Relaxed structures from a DFT study of Au on Si's site at the perfect screw dislocation in Si (Fd-3m)

They can include metastable forms and reference structures, such as a clean host or a free molecule. Learned potentials proposed many of the starting structures, and made any amorphous part.

The defect in the dipole's cell (AuSi575, charge -1), relaxed in r2SCAN:
576
Lattice="20.3435 -18.8596 1.9249 19.8426 18.8596 -1.9245 0 0 15.3992" pbc="T T T"
Si 28.886 9.812 -0.961
Si 13.287 8.967 -0.683
Si 26.653 9.071 -0.738
Si 13.281 6.612 -0.62
Si 24.411 13.008 -0.578
Si 17.764 5.876 -0.456
Si 24.438 5.924 -0.531
Si 19.972 9.04 -0.491
Si 15.506 9.775 -0.548
Si 22.193 9.845 -0.536
Si 15.504 12.133 -0.517
Si 22.187 12.204 -0.487
Si 19.982 6.683 -0.447
Si 17.722 12.938 -0.445
Si 17.792 3.521 -0.314
Si 17.702 15.294 -0.318
Si 19.912 16.112 -0.3
Si 19.852 18.466 -0.06
Si 15.734 0.366 -0.021
Si 39.065 0.402 -0.006
Si 13.57 -0.452 0.053
Si 5.598 0.44 0.077
Si 28.785 0.532 0.287
Si 24.644 -3.516 0.412
Si 13.503 -2.811 0.362
Si 5.489 2.784 0.355
Si 34.54 3.49 0.371
Si 26.863 -2.699 0.549
Si 32.32 2.659 0.501
Si 11.318 -3.703 0.643
Si 7.721 3.509 0.608
Si 11.303 -6.022 0.716
Si 7.716 5.884 0.707
Si 30.015 6.67 0.838
Si 29.151 -9.037 0.927
Si 29.144 -6.672 0.851
Si 30.017 9.029 0.916
Si 9.052 -6.688 1.039
Si 9.931 9.017 0.983
Si 9.93 6.652 1.056
Si 31.359 -5.9 1.192
Si 27.752 3.685 1.244
Si 27.764 6.004 1.168
Si 12.165 9.762 1.199
Si 25.544 9.846 1.235
Si 31.353 -3.524 1.285
Si 25.544 12.21 1.295
Si 6.763 -2.666 1.375
Si 12.205 2.679 1.354
Si 14.41 5.847 1.352
Si 16.633 6.646 1.444
Si 23.323 6.706 1.404
Si 16.626 9.003 1.394
Si 23.316 9.064 1.371
Si 18.845 9.808 1.433
Si 14.38 12.916 1.396
Si 4.544 -3.488 1.494
Si 33.585 -2.798 1.53
Si 25.568 2.795 1.532
Si 14.425 3.489 1.499
Si 21.104 5.902 1.484
Si 18.837 12.164 1.474
Si 21.055 12.971 1.46
Si 10.287 -0.55 1.602
Si 18.916 2.733 1.645
Si 21.127 3.545 1.62
Si 21.027 15.326 1.597
Si 33.479 -0.452 1.804
Si 25.502 0.436 1.845
Si 23.338 -0.38 1.926
Si 2.198 0.428 1.89
Si 12.405 0.355 1.887
Si 18.989 0.382 1.913
Si 35.703 0.37 1.899
Si 16.779 -0.428 1.963
Si 6.678 -0.341 2.024
Si 19.165 -16.1 2.154
Si 21.373 -15.272 2.173
Si 21.283 -3.537 2.226
Si 16.828 -2.778 2.198
Si 35.665 2.716 2.247
Si 21.349 -12.901 2.251
Si 16.926 -12.176 2.325
Si 14.616 -3.587 2.295
Si 23.492 -2.72 2.268
Si 4.366 3.574 2.282
Si 14.695 -13.001 2.436
Si 23.582 -12.144 2.409
Si 16.913 -9.81 2.398
Si 19.099 -8.902 2.361
Si 19.057 -6.601 2.405
Si 14.627 -5.941 2.423
Si 21.305 -5.886 2.373
Si 23.671 -9.789 2.514
Si 25.799 -6.629 2.534
Si 10.154 -2.774 2.51
Si 31.16 3.485 2.547
Si 12.407 -9.09 2.617
Si 25.862 -8.982 2.631
Si 12.413 -6.741 2.629
Si 28.044 -3.494 2.592
Si 28.032 -5.861 2.716
Si 8.815 2.868 2.656
Si 31.165 5.851 2.681
Si 28.804 0.562 2.81
Si 8.712 0.561 2.929
Si 28.888 9.827 2.895
Si 7.933 -5.87 3.031
Si 11.061 5.85 3.05
Si 32.509 -6.746 3.115
Si 7.946 -3.501 3.15
Si 28.911 2.868 3.081
Si 26.659 9.072 3.141
Si 30.251 -2.769 3.232
Si 11.063 3.483 3.188
Si 13.285 6.637 3.237
Si 26.661 6.715 3.154
Si 13.278 8.999 3.175
Si 24.438 5.932 3.328
Si 15.505 9.782 3.303
Si 22.188 9.838 3.309
Si 15.497 12.139 3.333
Si 24.407 12.996 3.256
Si 34.713 -3.587 3.447
Si 17.757 5.869 3.391
Si 19.976 6.677 3.398
Si 19.968 9.033 3.354
Si 22.185 12.196 3.358
Si 17.715 12.944 3.406
Si 36.925 -2.779 3.547
Si 3.394 -2.714 3.473
Si 15.564 2.701 3.481
Si 17.781 3.512 3.531
Si 24.455 3.577 3.456
Si 17.692 15.301 3.536
Si 22.246 2.768 3.568
Si 19.904 16.112 3.555
Si 26.771 -0.34 3.717
Si 3.24 -0.371 3.806
Si 36.877 -0.424 3.773
Si 15.605 0.36 3.839
Si 22.292 0.418 3.839
Si 39.083 0.395 3.82
Si 19.832 18.463 3.815
Si 13.38 -0.458 3.936
Si 20.103 -0.4 3.87
Si 5.408 0.436 3.895
Si 32.501 0.36 3.852
Si 22.495 -16.078 4.075
Si 18.039 -15.324 4.114
Si 20.163 -2.749 4.121
Si 30.384 -0.546 4.137
Si 18.021 -12.964 4.24
Si 20.234 -12.134 4.201
Si 17.937 -3.525 4.16
Si 13.488 -2.801 4.213
Si 5.475 2.793 4.208
Si 34.525 3.495 4.235
Si 24.694 -12.934 4.334
Si 20.213 -9.77 4.259
Si 15.76 -9.075 4.342
Si 15.75 -6.716 4.339
Si 22.441 -6.654 4.319
Si 17.949 -5.862 4.311
Si 24.639 -3.487 4.255
Si 13.555 -12.234 4.411
Si 22.454 -9.013 4.366
Si 24.664 -5.85 4.412
Si 26.858 -2.665 4.37
Si 32.304 2.685 4.381
Si 26.918 -12.151 4.513
Si 13.541 -9.881 4.493
Si 11.257 -3.526 4.458
Si 7.66 3.684 4.497
Si 26.957 -9.796 4.561
Si 11.263 -5.901 4.553
Si 7.674 6.002 4.575
Si 29.152 -6.686 4.707
Si 30.023 6.651 4.675
Si 29.172 -9.045 4.796
Si 9.946 9.024 4.847
Si 30.015 9.014 4.758
Si 9.048 -6.669 4.898
Si 9.927 6.665 4.904
Si 31.402 -6.019 5.027
Si 27.806 5.884 5.029
Si 31.414 -3.7 5.098
Si 27.812 3.509 5.128
Si 12.17 9.778 5.085
Si 25.522 9.872 5.081
Si 25.527 12.226 5.148
Si 6.774 -2.699 5.193
Si 12.216 2.65 5.232
Si 14.411 5.835 5.2
Si 16.627 9.001 5.242
Si 23.307 9.067 5.22
Si 4.552 -3.507 5.324
Si 21.096 5.907 5.334
Si 16.634 6.641 5.294
Si 23.313 6.71 5.255
Si 18.849 9.806 5.28
Si 18.841 12.164 5.319
Si 14.382 12.915 5.256
Si 21.061 12.973 5.307
Si 33.598 -2.809 5.379
Si 8.694 0.53 5.45
Si 25.58 2.785 5.382
Si 14.435 3.473 5.353
Si 21.039 15.33 5.441
Si 18.907 2.737 5.492
Si 21.118 3.552 5.468
Si 33.666 -0.45 5.685
Si 6.575 -0.375 5.726
Si 18.968 0.387 5.742
Si 25.689 0.441 5.663
Si 16.772 -0.415 5.778
Si 23.463 -0.375 5.768
Si 2.196 0.421 5.789
Si 35.831 0.365 5.758
Si 12.303 0.325 5.882
Si 19.168 -16.112 6.001
Si 21.378 -15.294 6.02
Si 21.349 -12.932 6.129
Si 14.611 -3.589 6.142
Si 21.289 -3.531 6.08
Si 16.814 -2.757 6.056
Si 23.506 -2.717 6.127
Si 35.679 2.707 6.091
Si 4.358 3.577 6.135
Si 16.893 -12.202 6.197
Si 19.11 -9.042 6.222
Si 19.089 -6.684 6.212
Si 21.314 -5.887 6.222
Si 14.67 -13.007 6.305
Si 23.574 -12.149 6.252
Si 16.884 -9.843 6.253
Si 23.563 -9.792 6.311
Si 14.625 -5.945 6.265
Si 12.402 -9.09 6.434
Si 25.795 -9.017 6.439
Si 12.404 -6.731 6.432
Si 25.787 -6.654 6.375
Si 28.009 -3.503 6.415
Si 8.827 2.752 6.361
Si 31.124 3.481 6.427
Si 10.163 -2.883 6.504
Si 31.136 5.85 6.543
Si 28.011 -5.87 6.558
Si 30.361 -0.58 6.658
Si 28.873 9.812 6.731
Si 10.268 -0.578 6.782
Si 7.914 -5.863 6.889
Si 30.257 -2.885 6.938
Si 11.047 5.845 6.892
Si 32.503 -6.726 7.015
Si 7.915 -3.498 7.029
Si 11.033 3.478 7.009
Si 26.65 6.723 6.953
Si 13.293 8.967 7.022
Si 26.643 9.072 6.959
Si 28.916 2.754 7.075
Si 13.283 6.612 7.081
Si 24.41 13.01 7.12
Si 17.764 5.877 7.245
Si 24.436 5.925 7.167
Si 19.972 9.041 7.208
Si 15.509 9.774 7.154
Si 22.192 9.846 7.163
Si 15.503 12.132 7.183
Si 22.186 12.205 7.212
Si 34.709 -3.59 7.304
Si 3.418 -2.728 7.308
Si 15.579 2.716 7.345
Si 24.448 3.569 7.3
Si 19.982 6.684 7.253
Si 17.721 12.934 7.255
Si 36.918 -2.781 7.408
Si 22.236 2.764 7.408
Si 17.792 3.523 7.388
Si 17.701 15.289 7.382
Si 19.912 16.105 7.4
Si 32.395 0.322 7.557
Si 22.286 0.41 7.643
Si 19.853 18.456 7.641
Si 3.378 -0.388 7.653
Si 20.08 -0.407 7.697
Si 26.664 -0.375 7.711
Si 36.873 -0.431 7.673
Si 15.731 0.378 7.69
Si 39.063 0.388 7.695
Si 13.57 -0.449 7.755
Si 5.599 0.44 7.772
Si 22.486 -16.082 7.937
Si 18.045 -15.332 7.964
Si 17.94 -3.565 7.99
Si 20.153 -2.758 7.968
Si 28.784 0.53 7.987
Si 5.491 2.785 8.05
Si 18.016 -12.978 8.098
Si 20.235 -12.173 8.079
Si 17.966 -5.924 8.131
Si 24.642 -3.51 8.11
Si 13.501 -2.808 8.065
Si 34.526 3.47 8.075
Si 24.686 -12.926 8.192
Si 20.216 -9.818 8.158
Si 15.752 -9.083 8.197
Si 22.441 -9.025 8.228
Si 15.744 -6.725 8.186
Si 22.433 -6.668 8.173
Si 26.864 -2.7 8.248
Si 32.308 2.647 8.202
Si 13.526 -12.23 8.27
Si 13.521 -9.865 8.336
Si 24.657 -5.869 8.261
Si 11.316 -3.701 8.343
Si 7.722 3.508 8.305
Si 26.904 -12.13 8.408
Si 26.9 -9.779 8.417
Si 11.301 -6.021 8.416
Si 7.716 5.883 8.402
Si 30.009 6.666 8.535
Si 29.14 -9.037 8.632
Si 29.142 -6.673 8.552
Si 30 9.026 8.604
Si 9.049 -6.688 8.738
Si 9.928 9.017 8.681
Si 9.93 6.653 8.754
Si 31.357 -5.902 8.893
Si 27.747 3.681 8.943
Si 27.759 6 8.865
Si 12.163 9.762 8.899
Si 25.54 9.847 8.935
Si 31.349 -3.527 8.986
Si 25.541 12.212 8.996
Si 6.762 -2.664 9.073
Si 12.206 2.68 9.055
Si 14.41 5.85 9.054
Si 16.634 6.647 9.145
Si 23.322 6.706 9.105
Si 16.629 9.004 9.095
Si 23.314 9.064 9.071
Si 18.848 9.808 9.134
Si 14.379 12.913 9.096
Si 4.543 -3.486 9.191
Si 33.581 -2.804 9.23
Si 25.563 2.789 9.231
Si 14.424 3.494 9.202
Si 21.104 5.901 9.185
Si 18.838 12.164 9.175
Si 21.055 12.97 9.161
Si 10.285 -0.549 9.303
Si 18.916 2.731 9.347
Si 21.126 3.544 9.321
Si 21.028 15.324 9.298
Si 33.473 -0.459 9.504
Si 25.496 0.429 9.545
Si 23.332 -0.39 9.627
Si 2.21 0.39 9.575
Si 12.403 0.356 9.588
Si 18.989 0.379 9.618
Si 35.698 0.358 9.6
Si 16.781 -0.433 9.666
Si 6.676 -0.339 9.722
Si 19.159 -16.121 9.86
Si 21.371 -15.307 9.88
Si 21.274 -3.553 9.928
Si 16.832 -2.788 9.904
Si 21.344 -12.951 10.002
Si 14.617 -3.589 9.993
Si 23.484 -2.733 9.97
Si 35.655 2.701 9.951
Si 4.367 3.57 9.975
Si 14.657 -13.026 10.146
Si 16.88 -12.222 10.051
Si 23.564 -12.151 10.109
Si 16.864 -9.864 10.109
Si 19.093 -9.073 10.098
Si 19.081 -6.715 10.067
Si 14.627 -5.944 10.12
Si 21.302 -5.909 10.078
Si 23.543 -9.794 10.187
Si 25.782 -6.635 10.235
Si 10.152 -2.773 10.21
Si 31.149 3.475 10.248
Si 12.383 -9.093 10.297
Si 25.772 -8.991 10.301
Si 12.41 -6.744 10.326
Si 28.036 -3.502 10.294
Si 28.021 -5.87 10.416
Si 8.815 2.868 10.354
Si 31.146 5.84 10.383
Si 28.799 0.554 10.51
Si 8.71 0.562 10.629
Si 28.885 9.826 10.592
Si 7.931 -5.869 10.73
Si 11.062 5.851 10.748
Si 32.507 -6.747 10.816
Si 7.944 -3.499 10.85
Si 28.903 2.861 10.782
Si 26.657 9.07 10.839
Si 30.244 -2.776 10.933
Si 11.062 3.484 10.886
Si 13.285 6.639 10.937
Si 26.66 6.712 10.853
Si 13.28 9.001 10.874
Si 24.437 5.928 11.028
Si 15.506 9.783 11.003
Si 22.191 9.838 11.011
Si 15.497 12.139 11.033
Si 24.407 12.997 10.96
Si 34.711 -3.591 11.148
Si 17.758 5.869 11.092
Si 19.977 6.677 11.099
Si 19.97 9.033 11.056
Si 22.185 12.196 11.06
Si 17.716 12.944 11.107
Si 36.923 -2.786 11.247
Si 3.396 -2.718 11.176
Si 15.564 2.7 11.181
Si 17.781 3.512 11.232
Si 24.453 3.572 11.156
Si 17.694 15.3 11.237
Si 22.243 2.76 11.268
Si 19.905 16.112 11.256
Si 26.765 -0.349 11.417
Si 3.243 -0.379 11.509
Si 36.875 -0.432 11.473
Si 15.605 0.358 11.537
Si 22.288 0.408 11.541
Si 39.081 0.384 11.52
Si 19.833 18.463 11.518
Si 13.38 -0.459 11.634
Si 20.1 -0.42 11.573
Si 5.408 0.435 11.593
Si 32.495 0.351 11.552
Si 22.514 -16.132 11.756
Si 18.031 -15.349 11.819
Si 17.948 -3.589 11.844
Si 20.161 -2.776 11.829
Si 30.377 -0.553 11.838
Si 20.228 -12.196 11.941
Si 13.488 -2.804 11.911
Si 5.476 2.793 11.904
Si 34.513 3.481 11.938
Si 18.003 -12.993 11.954
Si 24.697 -12.935 12.031
Si 15.691 -9.087 12.018
Si 15.744 -6.732 12.032
Si 22.423 -6.682 12.035
Si 17.972 -5.949 11.994
Si 24.629 -3.502 11.959
Si 13.53 -12.248 12.118
Si 20.176 -9.841 12.061
Si 22.411 -9.042 12.115
Si 24.648 -5.866 12.118
Si 26.849 -2.675 12.071
Si 32.294 2.674 12.082
Si 26.918 -12.152 12.205
Si 13.491 -9.894 12.172
Si 26.913 -9.798 12.234
Si 11.256 -3.527 12.156
Si 7.66 3.685 12.194
Si 11.261 -5.903 12.251
Si 7.674 6.004 12.271
Si 29.144 -6.687 12.407
Si 30.018 6.648 12.379
Si 29.142 -9.046 12.476
Si 9.936 9.026 12.531
Si 30.011 9.012 12.457
Si 9.046 -6.67 12.596
Si 9.926 6.668 12.6
Si 31.397 -6.022 12.727
Si 27.803 5.88 12.73
Si 31.412 -3.703 12.799
Si 27.809 3.504 12.83
Si 12.163 9.78 12.776
Si 25.528 9.87 12.784
Si 25.529 12.224 12.849
Si 6.773 -2.697 12.894
Si 12.215 2.649 12.931
Si 14.41 5.834 12.899
Si 16.627 9.001 12.941
Si 23.311 9.065 12.922
Si 4.551 -3.505 13.031
Si 21.096 5.905 13.034
Si 16.633 6.642 12.994
Si 23.314 6.708 12.956
Si 18.849 9.807 12.981
Si 18.842 12.165 13.02
Si 14.382 12.917 12.955
Si 21.062 12.974 13.008
Si 33.597 -2.81 13.079
Si 25.577 2.778 13.082
Si 14.434 3.471 13.052
Si 21.039 15.331 13.143
Si 8.692 0.531 13.151
Si 18.907 2.733 13.19
Si 21.118 3.549 13.167
Si 33.666 -0.451 13.384
Si 6.572 -0.373 13.428
Si 18.968 0.381 13.439
Si 25.683 0.432 13.363
Si 16.777 -0.435 13.464
Si 23.457 -0.391 13.469
Si 2.199 0.415 13.496
Si 35.831 0.367 13.456
Si 12.302 0.324 13.58
Si 19.17 -16.127 13.704
Si 21.404 -15.379 13.692
Si 16.822 -2.783 13.735
Si 21.399 -13.048 13.797
Si 14.611 -3.595 13.837
Si 21.28 -3.578 13.791
Si 23.493 -2.737 13.831
Si 35.685 2.71 13.789
Si 4.363 3.572 13.835
Si 16.866 -12.221 13.899
Si 16.77 -9.867 13.921
Si 19.069 -6.771 13.94
Si 14.651 -13.024 14.007
Si 23.585 -12.165 13.951
Si 18.958 -9.142 13.965
Si 14.624 -5.949 13.961
Si 21.294 -5.948 13.952
Si 23.553 -9.81 14.059
Si 12.396 -9.091 14.135
Si 25.786 -9.029 14.137
Si 12.402 -6.734 14.128
Si 25.777 -6.665 14.081
Si 28.006 -3.505 14.116
Si 8.824 2.754 14.061
Si 31.123 3.481 14.128
Si 10.163 -2.884 14.203
Si 31.137 5.851 14.246
Si 28.003 -5.873 14.259
Si 30.363 -0.577 14.359
Si 10.267 -0.578 14.48
Si 7.916 -5.864 14.589
Si 30.256 -2.884 14.638
Si 11.045 5.846 14.591
Si 32.503 -6.725 14.713
Si 7.915 -3.499 14.729
Si 11.031 3.478 14.708
Si 26.652 6.722 14.655
Si 28.917 2.755 14.776
Si 34.711 -3.588 15.003
Si 3.415 -2.721 15.017
Si 15.581 2.707 15.039
Si 24.449 3.569 15
Si 36.92 -2.776 15.108
Si 22.238 2.762 15.107
Si 32.4 0.33 15.256
Si 22.287 0.409 15.342
Si 3.374 -0.377 15.369
Si 20.081 -0.41 15.393
Si 26.665 -0.375 15.41
Si 36.877 -0.424 15.371
Si 22.493 -16.092 15.645
Si 20.308 -12.197 15.644
Si 18.049 -15.316 15.657
Si 17.935 -3.562 15.681
Si 20.152 -2.761 15.665
Si 18.066 -12.952 15.77
Si 17.956 -5.913 15.827
Si 24.698 -12.933 15.893
Au 20.238 -9.819 15.869
Si 15.734 -9.079 15.903
Si 15.737 -6.722 15.885
Si 22.434 -6.728 15.901
Si 13.526 -12.228 15.974
Si 13.512 -9.862 16.043
Si 22.511 -9.091 16.04
Si 24.647 -5.877 15.966
Si 26.912 -12.13 16.108
Si 26.918 -9.779 16.111
